Calculated properties

Q: What does PBEsol give for monoclinic Sc3Li2NaN3Cl3 (space group Cm) ((010) in-plane biaxial strain of -1.2%)?
A: The maximum distance from Li to its first-shell neighbors is 2.267 Å and the perpendicular strain ε_⊥ along the (010) normal is 0.544 %.

Q: What does PBE give for NaLiNi2O4 (space group C2/m) (+1% biaxial strain in the (001) plane)?
A: The maximum distance from Li to its first-shell neighbors is 2.263 Å and the perpendicular strain ε_⊥ along the (001) normal is -0.936 %.

Q: What does r²SCAN give for LiBO2 (space group P21/c) (-1.5% biaxial strain in the (001) plane)?
A: The maximum distance from Li to its first-shell neighbors is 1.966 Å.

Q: What does PBEsol give for Cs4LiAgV2O8 (space group Cm) (-1.5% uniaxial strain along [100])?
A: The maximum distance from Li to its first-shell neighbors is 2.059 Å and the mean lateral strain ε_lat is 0.503 %.